(01-18) TiV2C2 surface (space group R-3m)
functional: DFT (r2SCAN)
E_vac − E_F: 3.94 eV

Bi7O5F11 (space group C2)
functional: DFT (r2SCAN)
net magnetic moment μ: 0.00 μB/atom

MnGa15Bi8P8 (space group C2)
functional: r2SCAN+rVV10
shear modulus G: 32 GPa
Young's modulus of elasticity: 82 GPa

LaPt3As (space group P4/nmm)
functional: DFT (r2SCAN)
shear modulus G: 61 GPa
Young's modulus of elasticity: 161 GPa

La2AgSe (space group Cmcm)
functional: DFT (r2SCAN)
crystallographic density D_x: 6.63 g/cc
E_compound − E_competing phases: 32 meV per atom
atomization energy per atom: 4.55 eV/atom
density of states at the Fermi level: 0.68 per eV per atom

BaV10O15 (space group Cmce)
functional: r2SCAN+U
surface oxygen vacancy formation energy: 5.12 eV

La2IrZn3 (space group Cm)
functional: DFT (r2SCAN)
shear modulus G: 17 GPa
Young's modulus of elasticity: 46 GPa

CdInAsS (space group R3m)
functional: r2SCANh
net magnetic moment μ: 0.00 μB/atom

Mg3ZnTe4 (space group Pmn21), (210) surface
functional: r2SCAN+rVV10
surface formation energy: 0.41 J/m²

L12 VIr3
functional: DFT (r2SCAN)
bulk modulus K: 349 GPa

Pb16Zr12Ti3RuO48 (space group P1)
functional: DFT (r2SCAN)
remark: the magnetic order is undecided
net magnetic moment μ: 0.03 μB/atom

TaSn2 (space group P6_222)
functional: DFT (r2SCAN)
net magnetic moment μ: 0.00 μB/atom

RuNbO4 (space group I4_1md)
functional: DFT (r2SCAN)
crystallographic density D_x: 6.39 g/cc
E_compound − E_competing phases: 18 meV per atom
atomization energy per atom: 6.13 eV/atom
density of states at the Fermi level: 0.11 per eV per atom

(301) Ti8Sb surface (space group I4/mmm)
functional: DFT (r2SCAN)
surface formation energy: 1.82 J/m²

YMnW2O8 (space group Pc), element: O
functional: r2SCAN+U
surface oxygen vacancy formation energy: 4.99 eV

Sc4SeS3 (space group Cmmm)
functional: DFT (r2SCAN)
crystallographic density D_x: 4.01 g/cc
E_compound − E_competing phases: 32 meV per atom
atomization energy per atom: 5.48 eV/atom
density of states at the Fermi level: 0.46 per eV per atom